## α-cristobalite SiO₂(101) slab with single (Q3) silanols at a coverage of 4.9 nm⁻², C atom (bonded to 2 H, O and C; one of 5 alike) of intact adsorbed Nb(OEt)5, coverage 0.61 per nm²
HSE06 ΔSCF on r2SCAN+rVV10 geometries results
remark: not checked against measurements
core-level C 1s binding-energy shift (relative to C bonded to 2 H, O and C in gaseous Nb(OEt)5): -0.17 eV